Computed values

compound & case & theory & remark & result \\
\hline
a free-standing (011) film of 6 cation layers cut from polar orthorhombic (Pca21) Hf0.5Zr0.5O2 & polar axis c, Hf and Zr in alternate planes, with 1 × (F⁻ added on the positive face and O replaced by F on the negative face) per 37 Å² cell & r²SCAN+rVV10 & not checked against measurements; the bare film is only metastable & energy change ΔE on adding charges to the faces of the bare film by uptake of HF and loss of H$_2$O (per pair, negative when favoured) -4.252 eV; ionisation energy minus that of the adsorbate-free film (taken from the bulk valence band edge, mean of both sides) 0.70 eV \\
unsupported (110) nanosheet comprising 6 cationic layers of t-ZrO$_2$ (P42/nmc) & indexed on a 3.6 × 3.6 × 5.2 Å cell, with 2 NH3 taken up on each face per 26 Å² cell & PBEsol on r²SCAN+rVV10 geometries & not checked against measurements; the bare film is only metastable; it may have no barrier to the lower form; only metastable & E$_{ads}$ per NH$_3$ on the clean slab (negative if exothermic) -0.902 eV \\
a free-standing (001) film of 3 cation layers cut from polar orthorhombic (Pca21) HfO2 & polar axis c, 1×2 cell, with 1 × (O²⁻ added on the positive face and O²⁻ taken off on the negative face) per 52 Å² cell & one-shot HSE06 on r²SCAN+rVV10 orbitals and geometries & not checked against measurements; the bare film is only metastable; it may have no barrier to the lower form; only metastable & energy change relative to the bare film per pair of surface charges added (negative = favorable) -2.159 eV; ionisation energy minus that of the adsorbate-free film (taken from the bulk valence band edge, mean of both sides) 0.60 eV \\